DFT results

LAK on r2SCAN geometries run on amorphous In-Ga-Zn-O (In:Ga:Zn = 1:3:6), Ga atom (neighbours O at 1.85, 1.88, 1.92 and 2.02 Å; H at 1.85 Å; nearest metal Zn at 2.86 Å; 1.85 Å from the defect) at an O vacancy holding one H (charge 0; as H on metal; the missing O was bonded to 1 In, 1 Ga and 2 Zn; nearest metals Zn at 1.7 Å, Zn at 1.9 Å, Ga at 2.2 Å, In at 2.3 Å and Zn at 2.8 Å) (remark: a learned potential made the glass; it may ionize in a larger cell; this form is never the stable one in HSE06) finished: atomic s spin population ρs in the PAW sphere = 0.011 electrons, np↑ − np↓ within the atomic PAW sphere = 0.019 electrons, local d spin magnetization in the PAW sphere = 0.005 electrons